DFT results

Within rVV10, intermetallic V₅MnFe₄ [No. 123] (remark: without LO-TO splitting) is found to have a highest zone-center phonon of 316 cm-1.
InAlS₂ (indium aluminum sulfide) [No. 8] was studied in MACE-MPA-0 (machine-learned potential) (remark: without LO-TO splitting), where its highest zone-center phonon equals 457 cm-1.
Within MACE-MPA-0 (machine-learned potential), AlGa₃Sb₂As₂ [No. 160] (remark: without LO-TO splitting) is found to have a highest zone-center phonon of 303 cm-1.
Pd2Si [Fm-3m] was studied in LDA (remark: without LO-TO splitting), where its highest zone-center phonon equals 338 cm-1.
Ag₂In₂S₃Te [No. 5] was studied in r2SCAN (remark: without LO-TO splitting), where its highest zone-center phonon equals 308 cm-1.
Within SevenNet-0 (machine-learned potential), SrBi₂NbO₆ (strontium bismuth niobium oxide) [No. 146] (remark: doubtful: it relaxed to a cell whose proportions differ from the given one's by over 8%; without LO-TO splitting) is found to have a highest zone-center phonon of 588 cm-1.
intermetallic YZrCo₂ [No. 123] was studied in MACE-MPA-0 (machine-learned potential) (remark: without LO-TO splitting), where its highest zone-center phonon equals 183 cm-1.
Within r2SCAN, MgZn₂O₃ (magnesium zinc oxide) [No. 156] (+2.4% uniaxial strain along [11-20], other dimensions held) (remark: without LO-TO splitting) is found to have a highest zone-center phonon of 614 cm-1.
Within MACE-MPA-0 (machine-learned potential), intermetallic Pt₅Ni₇ [No. 21] (remark: without LO-TO splitting) is found to have a highest zone-center phonon of 237 cm-1.
CoPd2 [Immm] was studied in PBEsol (remark: without LO-TO splitting), where its highest zone-center phonon equals 228 cm-1.
PbHg₃S₂Se₂ [No. 42] was studied in PET-OMat-S (machine-learned potential) (remark: without LO-TO splitting), where its highest zone-center phonon equals 230 cm-1.
TaRuFeTl [F-43m] was studied in HISS (remark: without LO-TO splitting), where its highest zone-center phonon equals 255 cm-1.
Within PET-OMat-S (machine-learned potential), intermetallic PtPd₂In [No. 123] (remark: without LO-TO splitting) is found to have a highest zone-center phonon of 185 cm-1.
Within PBEsol, intermetallic Nb₃Ni₂ [No. 194] (remark: without LO-TO splitting) is found to have a highest zone-center phonon of 263 cm-1.
intermetallic MnFePtNi₅ [No. 123] was studied in PET-OMat-S (machine-learned potential) (remark: without LO-TO splitting), where its highest zone-center phonon equals 268 cm-1.
Within MACE-MPA-0 (machine-learned potential), WMn2AlB4 [Pmmm] (remark: without LO-TO splitting) is found to have a highest zone-center phonon of 826 cm-1.